DFT results

the reaction CHCHCCHCHC* + O* → CCHCHCCHC* + OH* on Ru(10-11) by r2SCAN+rVV10//rev-vdW-DF2 (remark: not checked against measurements) -> reaction energy with each species adsorbed separately -0.01 eV
breakdown of Mo(CH2CHCH2)(CH2CHCH) already adsorbed on molybdenum (110) into Mo(CH2CHCH2)* and CH2CHCH* by rev-vdW-DF2 (remark: this method puts whole depositions too far uphill) -> reaction energy with each species adsorbed separately -0.05 eV
methylated amorphous SiO2 as a model for SiOCH, with 2.8 Si–CH3 nm⁻² and 1.4 OH nm⁻², reaction O-H* + Ru(tmm)(CO)3 → O-Ru(CO)3(tmm·H)* (Ru(tmm)(CO)3 = tricarbonyl(trimethylenemethane)ruthenium) at a full inhibitor layer of butyltrihydroxysilane (bound by Si(nBu)(OH)3 → SiC4H11O3* + H*; 2.8 per nm²), less one molecule per cell,, 1.45 nm² of surface per supercell by optB88-vdW//r2SCAN+rVV10 (remark: not checked against measurements; a surface atom is drawn up, over an unknown barrier; one patch of a glass that a learned potential made; the slab may have a lower form) -> E(adsorbed products) − E(separated reactants) -0.44 eV
W(110) surface reaction step Zn(C2H5)(s) + WF6(s) → Zn(C2H5)F(s) + WF5(s), with (s) denoting an adsorbed surface species by RPBE//rev-vdW-DF2 (remark: this method puts whole depositions too far uphill; an adsorbed state has a lower form, perhaps behind a barrier; an adsorbate has partly split) -> reaction energy with each species adsorbed separately -1.40 eV